HSE06 hybrid DFT predicts that B-site Cu in cubic BAs (F4̄3m) (atoms exchanged with reservoirs of the pure elements) (remark: not checked against measurements) has a defect formation enthalpy with the Fermi energy at midgap of 2.35 eV, a stable charge state q at midgap E_F of -1 e, an E_form at the VBM (q = +1) of 2.58 eV, an E_form at the VBM (q = 0) of 2.72 eV, an E_form at the VBM (q = -1) of 3.27 eV and an E_form at the VBM (q = -2) of 4.48 eV.
r²SCAN+rVV10 predicts that the reaction Cu* + 2 Cl* + 2 PMe3(g) → Cu vacancy + CuCl2(PMe3)2(g) at a top Cu atom (originally bonded to 4 Cl) on CuCl₂(001) (lateral cell area of 1.67 nm²) (remark: not checked against measurements; a lower magnetic state may exist) has a ΔE_rxn per atom removed (overall reaction) of 0.48 eV.
HSE06 hybrid DFT predicts that As-site Mo in monoclinic As₂Se₃ (Wyckoff position 4e, coordinated by 3 Se at 2.43 Å on average) has a d_NN(Mo–Se) at q = +2 of 2.27 Å, a Mo displacement from the ideal lattice site, charge state +2 of 0.84 Å, a d_NN(Mo–Se) at q = +1 of 2.37 Å, a Mo displacement from the ideal lattice site, charge state +1 of 0.46 Å, a d_NN(Mo–Se) at q = 0 of 2.46 Å and a Mo displacement from the ideal lattice site, charge state 0 of 0.49 Å.
HSE06 (relaxed in HSE06) gives interstitial H in amorphous In-Ga-Zn-O with an In:Ga:Zn atomic ratio of 1:1:4 (mean value over the sites) (remark: a learned potential made the glass; not checked against measurements; leaves out levels buried in the valence band, so may be too shallow; some of its traps are shallow in r2SCAN, and may ionise in a larger cell) a filled Kohn-Sham defect level relative to the conduction band minimum (charge -1, as a hydroxyl beside two trapped electrons) of -0.94 eV.